Simulation summary

We ran rev-vdW-DF2 on the dissociation of adsorbed CHCHO into adsorbed CHCO and H on Mo(111) (remark: this method missed its lab check) and found that its activation barrier from the adsorbed reactant is 0.45 eV.
We ran optB88-vdW//rev-vdW-DF2 on the elementary step CH* -> C* + H* on the Ru(10-11) surface (remark: the same calculation in rev-vdW-DF2 missed its lab check) and found that its activation barrier from the adsorbed reactant is 1.01 eV.
When the dissociation of adsorbed CCHCHCHCO into adsorbed CCHCHCHC and O on Rh(111) is calculated with RPBE//rev-vdW-DF2, the activation barrier from the adsorbed reactant is 1.41 eV.
We ran optB88-vdW//rev-vdW-DF2 on the reaction Mo(PF3)6* → Mo(PF3)5* + PF3* on Si-terminated tetragonal MoSi2(112) precovered with 15.7 Si per nm² (1.65 nm² cell) (remark: the same calculation in rev-vdW-DF2 missed its lab check on clean surfaces' barriers; the surface itself rearranges; the layer rearranges into a lower form than its reference; the search may have missed a lower arrangement of the layer; the layer is metastable) and found that its activation barrier from the adsorbed reactant is 0.89 eV, its reverse activation barrier from the separately adsorbed products is 1.69 eV and its energy of the transition state relative to the gas-phase reactant is -0.63 eV.
We ran optB88-vdW//rev-vdW-DF2 on the reaction CHCH2CH2C* → CCH2CH2C* + H* on Ir(211) (remark: the same calculation in rev-vdW-DF2 missed its lab check) and found that its activation barrier from the adsorbed reactant is 0.39 eV.